First-principles data

At the r2SCAN level, an interstitial Mo atom in a-SiOₓ (x = 1.75) (+3 charge state, Fermi level at the middle of the gap, averaged over supercells using the most stable site in each) (remark: not checked against measurements; the glass is a bond-switching model) shows an incorporation energy with respect to bulk Mo of 10.12 eV and a solution energy referenced to the isolated Mo atom of 4.51 eV.
At the optB88-vdW//rev-vdW-DF2 level, the reaction 4 Al(CH3CH(CH2)CH3)3(g) + 9/2 [Cu(Me-amd)]2(g) → Cu9Al4(s) + 9 HMe-amd(g) + 12 CH3C(CH2)CH3(g) + 3/2 H2(g) (HMe-amd: N,N'-dimethylacetamidine, Me-amd: N,N'-dimethylacetamidinate) (remark: this method missed its lab check, putting depositions too far uphill) shows a reaction energy (electronic) of 0.61 eV, a Gibbs reaction energy at 200 °C, all gases at 1 bar each of -11.55 eV, a Gibbs reaction energy at 300 °C, all gases at 1 bar each of -13.89 eV and a Gibbs reaction energy at 400 °C, all gases at 1 bar each of -16.22 eV.
According to r2SCAN, a Si dangling bond bonded to three C atoms near the interface between nitrided SiO2 and the polar faces of 4H-SiC (0.7 Å into the 4H-SiC from interface 1, the Si face, (0001), of 4H-SiC against nitrided SiO2, total charge +1, reaction: Si-H → bare Si + H on a nearby anion) (remark: one path at one site in one model; the same calculation in HSE06 missed its lab check) has an E_a,rev of 0.82 eV.
According to HSE06, Sb substituting for Si near the interface between Si4O5N2 and Si(001) (d = 1.2 Å from interface 2 into a-Si4O5N2, first shell 1 N / 3 O) (remark: one site in one model; shallow levels aren't counted) has a stable defect charge at E_F − E_V = 0, with E_V that of Si of 1 e and a charge state of lowest formation energy at the Si conduction band minimum of -1 e.
At the r²SCAN+rVV10 on rescaled r²SCAN geometries level, diffusion of interstitial Cl in vanadium aluminum carbide (V2AlC) (P6_3/mmc) (remark: not checked against measurements) shows a classical energy barrier to three-dimensional migration (no ZPE) of 4.81 eV and an E_m for 3D diffusion (incl. r2SCAN ZPE) of 4.81 eV.
At the r2SCAN level, an O atom (bonded to 1 In, 1 Ga and 2 Zn; 3.03 Å from the defect) at an O vacancy with one H 3.7 Å away (charge +1; as H on metal; the missing O was bonded to 3 In and 2 Zn; the metals nearest to the vacant site are Zn at 2.2 Å, In at 2.2 Å, In at 2.3 Å, In at 2.5 Å and Zn at 2.5 Å) in amorphous In-Ga-Zn-O (In:Ga:Zn = 2:1:3) (remark: such values missed their lab check; a learned potential made the glass) shows a ¹⁷O quadrupole coupling C_Q (eQV_zz/h) of 4.75 MHz and an EFG asymmetry parameter η of 0.30.
At the TASK on r²SCAN geometries level, 3C-SiC (F-43m) with V on 3.12% of the Si sites (1.5×10²¹ cm⁻³) (periodic array of neutral dopants, at the undoped r2SCAN lattice, site symmetry -42m, no spin-orbit coupling) (remark: not checked against measurements; another form is close in energy, and other methods may prefer it) shows an electron–dopant scattering potential (rms matrix element × cell volume) for states 1.44 Å⁻¹ apart and 0.00 eV from the band edge of 3 eV Å³.
According to HSE06, Cd replacing Ge in rutile germanium dioxide (P4_2/mnm) (charge 0, spin 1, about D2h symmetry, nucleus: Ge with 6 O at 1.84 to 1.91 Å, 3.48 Å from the atom with the most spin, mean of 4 alike) (remark: the isotropic part lacks core polarization) has an isotropic hyperfine coupling A_iso of the ⁷³Ge nucleus of 3.29 MHz and a ⁷³Ge axial hyperfine parameter b (defined by A∥ = a + 2b) of -0.16 MHz.
According to PBEsol on rescaled r²SCAN geometries, mode I cleavage on (001) in diplatinum silicide (Pt2Si) (I4/mmm) (cleaved between atomic layers 1.49 Å apart, one surface Si-terminated and the other Pt-terminated) (remark: not checked against measurements) has a relaxed W_sep (1×1 cell, total for the two surfaces) of 4.02 J m⁻², a rigid W_sep (both faces together, unrelaxed) of 4.17 J m⁻² and a maximum traction under rigid separation (estimated at the r2SCAN peak-traction opening) of 28.4 GPa.
At the r²SCAN on HSE06 geometries level, a defect pair of Zr replacing Si and an interstitial F atom in α-quartz silica (P3_221) (charge 0, spin 1/2, about C1 symmetry, nucleus: Zr with 4 O at 1.91 to 2.16 Å and 1 F at 2.07 Å, part of the defect, 2.16 Å from the atom with the most spin) (remark: the isotropic part is numerically unsure by about 3 MHz; the isotropic part lacks core polarization; in a test radical the isotropic part was over 25% off the all-electron value) shows a ⁹¹Zr isotropic hyperfine coupling constant of 14.9 MHz.
According to HISS, Si replacing B in c-boron nitride (μ_tot(q = +1) = 0 μB, μ_tot(q = 0) = 1 μB) (remark: one charge is never the lowest (negative U); this method missed its lab check) has a (+/0) thermodynamic transition level above the valence band edge of 6.58 eV and a (+/0) thermodynamic transition level below the conduction band edge of 0.07 eV. Experiment gives BN (cubic, F-43m) a defect level below the conduction band of 0.24 eV (for Si, donor, activation energy) and a defect level below the conduction band of 0.24 eV (single crystal, for Si, 298 to 873 K, donor, activation energy from resistance slope, resistance vs temperature).
According to RPBE ΔSCF on r²SCAN+rVV10 geometries, an O atom (bonded to C and Si; one of 3 alike) of intact adsorbed (3-aminopropyl)triethoxysilane on bare Cu(111) (coverage 0.67 per nm²) (remark: not checked against measurements; the hole is probably overscreened in this small cell) has a core-level O 1s binding-energy shift (relative to O bonded to C and Si in gaseous APTES, after adding the adsorbate-free surface's work function) of -0.35 eV.